Simulation summary

1. Ni3Si in I4/mmm: PBEsol density of electronic states g(E) within roughly 0.2 eV on either side of the Fermi level 0.645 states/eV per atom, average vF 3.586 10⁵ m/s, intraband plasma frequency ωp (isotropic average) 5.240 eV, ħω_p,ab 4.332 eV, unscreened plasma frequency along c 6.696 eV, directionally averaged resistivity–mean free path product 8.503 10⁻¹⁶ Ω m²
2. CdY3C in Pm-3m: r2SCAN (remark: doubtful: the average over energy may be far from the value at the Fermi level itself, and can even change the other way) density of electronic states g(E) within roughly 0.2 eV on either side of the Fermi level 1.313 states/eV per atom
3. ZnRh2Ru in I-4m2: HSE06 density of electronic states g(E) within roughly 0.2 eV on either side of the Fermi level 0.717 states/eV per atom, average vF 4.472 10⁵ m/s
4. InMn2Hf3 in Cmmm, on the lattice of Hf3Ti2In: PBEsol density of electronic states g(E) within roughly 0.2 eV on either side of the Fermi level 1.171 states/eV per atom, spin polarization near the Fermi level -13.67 %, largest local magnetic moment (spin contribution) 3.232 μ_B
5. GaTi7N2 in Fm-3m: HSE12s density of electronic states g(E) within roughly 0.2 eV on either side of the Fermi level 0.890 states/eV per atom
6. Cu3Au-type Ni3Pt, +1.5% biaxial strain in the (001) plane, other dimensions held: LDA density of electronic states g(E) within roughly 0.2 eV on either side of the Fermi level 1.728 states/eV per atom, average vF 2.463 10⁵ m/s, spin polarization near the Fermi level -64.75 %, largest local magnetic moment (spin contribution) 0.719 μ_B
7. RhCr3 in Pm-3m: LDA+SOC density of electronic states g(E) within roughly 0.2 eV on either side of the Fermi level 1.437 states/eV per atom
8. W3Ti2TaC3 in P3m1: PBEsol density of electronic states g(E) within roughly 0.2 eV on either side of the Fermi level 0.444 states/eV per atom
9. NbPdGe in P-62m: r2SCAN density of electronic states g(E) within roughly 0.2 eV on either side of the Fermi level 0.826 states/eV per atom
10. PbZnAg2Te4 in I-42m: TM density of electronic states g(E) within roughly 0.2 eV on either side of the Fermi level 0.347 states/eV per atom
11. RhIr2Fe in I-4m2, at 4 GPa: LDA (VWN) density of electronic states g(E) within roughly 0.2 eV on either side of the Fermi level 1.158 states/eV per atom, average vF 3.519 10⁵ m/s, spin polarization near the Fermi level 0.02 %, largest local magnetic moment (spin contribution) 2.364 μ_B
12. Ni4Pt in I4/m, -4.5% uniaxial strain along [110], other dimensions held: N12 density of electronic states g(E) within roughly 0.2 eV on either side of the Fermi level 1.462 states/eV per atom, spin polarization near the Fermi level -70.71 %, largest local magnetic moment (spin contribution) 0.589 μ_B